Simulation summary

gas-phase dissociative electron attachment e⁻ + HMe-amd → CH3NCCH3⁻ + NHMe, parent molecule: N,N'-dimethylacetamidine by ωB97M-V//ωB97X-D3(BJ) (remark: not checked against measurements) -> thermochemical threshold E_th(0 K) 3.30 eV
gas-phase dissociative ionization e⁻ + Mo(iPrCp)H2 → Mo(iPrCp)H + H⁺ + 2 e⁻ by PBE0-D3(BJ)//ωB97X-D3(BJ) (remark: not checked against measurements; a ground state's spin is unsure) -> thermochemical threshold E_th(0 K) 16.37 eV